Simulation summary

Calculations on Pb2AsI in R-3m with PET-OMAD-S (machine-learned potential) yield an isotropic shear modulus μ (Hill approximation) of 14.77 GPa, an E_VRH of 38.92 GPa, an elastic stiffness c11 of 57.10 GPa, an elastic stiffness c12 of 20.50 GPa, an elastic stiffness c13 of 28.69 GPa and an elastic stiffness c33 of 50.12 GPa.
Calculations on Mg2Zn2S3Te in Amm2 (-3.6% uniaxial strain along [010]) with DFT-LDA yield an E(ε) − E(0) of 6.349 meV atom⁻¹ and a uniaxial stress (tension positive) of -2.536 GPa.
With r2SCAN meta-GGA, we obtain for LaRhGa3 in I4mm (on the lattice of LaRhSi3) (remark: without LO-TO splitting) a maximum zone-center phonon frequency (no LO-TO splitting) of 280 1/cm.
Calculations on TlSbCl6 in C2/m with r2SCAN meta-GGA (remark: doubtful) yield a directionally averaged hole effective mass (harmonic mean) of 1.842 m₀.